Simulation summary

Compound	Symmetry	Case	Method	Remark	Result
surface reaction SiH4_ads → SiH3_ads + H_ads on Mo(321) with 10.8 × 10¹⁴ cm⁻² of preadsorbed F	-	1.11 nm² cell	harmonic transition-state theory on RPBE//rev-vdW-DF2	the layer rearranges into a higher form than its reference, and a lower one may exist; an adsorbed state may be short-lived; it may split as it lands; the saddle has no imaginary mode on a rigid slab; the reactant is unbound in this method, so this means little	log10 of the forward rate constant in s⁻¹ (200 °C) 12.0; log10 of the forward rate constant in s⁻¹ (300 °C) 12.1; log10 of the forward rate constant in s⁻¹ (400 °C) 12.2
tungsten monocarbide (WC)	P-6m2	free-standing 3.03 nm thick (10-10) film, 24 atomic layers, unlike faces with the top one C-terminated	r²SCAN	magnetic here, unlike the bulk, perhaps spuriously	relaxed interlayer spacing (layers 1 and 2 from the top) 0.621 Å; relaxed interlayer spacing (layers 2 and 3 from the top) 1.709 Å; relaxed interlayer spacing (layers 3 and 4 from the top) 0.833 Å
4H-SiC (P63mc) with Zn on 2.78% of the C sites (1.3×10²¹ cm⁻³)	-	periodic array of neutral dopants, site beside 4 Si (hexagonal), at the undoped r2SCAN lattice, site symmetry 3m	r²SCAN	not checked against measurements; another form is close in energy, and other methods may prefer it	lattice strain along c if the cell were freed 1.091 %; lattice strain perpendicular to c if the cell were freed 0.473 %; linear lattice strain per dopant density 5.05 Å³; computed change in the band gap from the dopants' lattice strain alone -0.030 eV
wurtzite AlN	P63mc	Hf on Al's site next to Sc on Al's site, in its lowest form at each charge	r²SCAN	not checked against measurements	lowest principal value of the elastic dipole (positive if it expands the crystal) (charge 0) 19.1 eV; middle principal value of the elastic dipole (positive if it expands the crystal) (charge 0) 22.0 eV; highest principal value of the elastic dipole (positive if it expands the crystal) (charge 0) 24.7 eV
SiO2 layer on the (001) surface of silicon	-	O atom (bonded to 2 Si at 1.61 to 1.62 Å with an angle of 136°; 3.6 Å from the defect's centre; 0.3 Å into the Si from the interface) at B on Si's site with added H (charge 0; 3.5 Å into the Si from the interface) in a stack	r2SCAN ΔSCF on HSE06 geometries	atoms' shifts narrowly missed their lab check; one small model of the interface; includes this model's interface dipole	core-level O 1s binding-energy shift (relative to the mean line inside the amorphous SiO2 without the defect) -0.91 eV
unpassivated Ge(100) reconstructed into asymmetric dimers with p(2×2) periodicity	-	band of the rock of CH3 bonded to C (mixed with the skeletal bend at N bonded to two C and Hf; skeletal bend at Hf bonded to two Ge and three N; the 3rd highest in wavenumber of 3 such; one mode per cell) at the reacting site after the step Hf(NEtMe)4 → Hf(NEtMe)3* + NEtMe*, 1.3 nm² cell	rev-vdW-DF2	the product may have lower forms	harmonic wavenumber 391 cm-1
amorphous mixed oxide of indium, gallium and zinc in the atomic proportions 3:1:1	-	O atom (bonded to 1 In, 1 Ga and 1 Zn at 1.87 to 2.03 Å), defect-free, quenched sample 8	r²SCAN	such values missed their lab check; a learned potential made the glass	quadrupole coupling C_Q of ¹⁷O 4.68 MHz; field-gradient asymmetry η 0.34
clean (2×2)-reconstructed InAs(111)B surface	-	neutral Ga atom on In's site, 1.92 nm² cell	r2SCAN+rVV10	-	mean length of the Ga atom's bonds to the host (in the second atomic layer) 2.45 Å; mean length of the Ga atom's bonds to the host (in the fourth atomic layer) 2.48 Å; mean length of the Ga atom's bonds to the host (in the sixth atomic layer) 2.47 Å